Computed values

Q: What does DFT (r2SCAN) give for Sr2IrO4 in I4/mmm (remark: the magnetic order is undecided)?
A: The magnetization M is 0.13 μB per atom.
As measured, Sr2IrO4 (I41/acd) has a saturation moment per atom of 0.02 μB (weak ferromagnetic moment from spin canting, approximate).